First-principles data

hybrid DFT (HSE06) run on GaAl2P2As in I-4m2, +1.5% isotropic strain within the (001) plane finished: calculated direct band gap = 2.272 eV
DFT-PBEsol run on RuCuAl in I4mm finished: mean atomic volume = 12.8 Å3/atom
r2SCAN+D3(BJ) run on SrAl2S4 in I422, +0.8% biaxial strain in the (110) plane finished: ε(0) = 8.6
MACE-MPA-0 (machine-learned potential) run on Pb3Ta2O8 in R-3m (remark: doubtful: the cell is unstable against strain in DFT) finished: elastic tensor component C11 = 78.09 GPa, elastic tensor component C12 = 68.41 GPa, elastic tensor component C13 = 70.95 GPa, elastic tensor component C33 = 181.3 GPa, elastic tensor component C44 = -25.16 GPa
hybrid DFT (HSE06) run on Na3Ba3P2Sb in P-62m finished: calculated energy gap = 1.59 eV
HSE06+BSE run on γ-TeO2 in P212121, -3.6% uniaxial strain along [100] finished: refractive index at λ = 589 nm from the Bethe–Salpeter equation = 2.444; vs measured: unstrained TeO2 (P41212): refractive index 2.35
hybrid DFT (HSE06) run on YTa2Ru3 in P4/mmm finished: electronic density of states near the Fermi level (within about 0.2 eV) = 0.586 states/eV per atom
DFT (r2SCAN) run on MnIn in P6/mmm, +1% uniaxial strain along [11-20] finished: electronic density of states near the Fermi level (within about 0.2 eV) = 0.482 states/eV per atom, spin polarisation of the electronic states near the Fermi level = -41.45 %, max. atomic spin moment ms = 3.914 Bohr magnetons, E(ε) − E(0) = 0.745 meV atom⁻¹, uniaxial stress (tension positive) = 1.149 GPa
DFT (r2SCAN) run on beta-Al2TiO5, ε_[001] = +1%, uniaxial (remark: without LO-TO splitting) finished: maximum zone-center phonon frequency (no LO-TO splitting) = 891 cm-1
hybrid DFT (HSE06) run on KGeNO in Pmmn finished: lowest zone-center optical phonon frequency (negative if imaginary) = -399.3 cm-1
DFT-PBEsol run on CdB2O4 in Cccm, ε_[100] = +0.8%, uniaxial finished: mean atomic volume = 9.4 Å3/atom
DFT-PBEsol run on ordered HgS0.4Se0.2Te0.4 in R3m finished: polycrystalline shear modulus in the Voigt-Reuss-Hill approximation = 13.96 GPa, isotropic Young's modulus in the Voigt–Reuss–Hill (VRH) scheme = 38.21 GPa, elastic tensor component C11 = 67.80 GPa, elastic tensor component C12 = 41.57 GPa, elastic tensor component C13 = 34.48 GPa, elastic tensor component C33 = 78.67 GPa
hybrid DFT (HSE06) run on CaZnIn in C2/m finished: mean atomic volume = 24.3 Å3/atom
GLLB-SC run on AsSI in C2/m finished: calculated energy gap = 2.13 eV
PET-OMAD-S (machine-learned potential) run on CdZn6Se7 in R3m finished: elastic tensor component C44 = 22.05 GPa, Poisson's ratio (Voigt–Reuss–Hill average) = 0.315, longitudinal wave speed cL in a polycrystal = 4.170 km/s, polycrystalline transverse sound velocity = 2.169 km/s, elastic Debye temperature θD = 253.6 K
hybrid DFT (HSE06) run on ZrAgGa in F-43m finished: calculated direct band gap = 0.268 eV